First-principles data

compound & symmetry & case & theory & remark & unrelaxed cleavage energy at full separation [J/m²] \\
\hline
Mo & Im-3m & cleavage through a sheet of interstitial H in the (100) plane, 2.52 H per nm² or 1 per 4 primitive cells of the plane, neutral cell, cut between atomic planes 1.58 Å apart & r2SCAN meta-GGA & r2SCAN probably overstates the clean faces' magnetism & 6.893 \\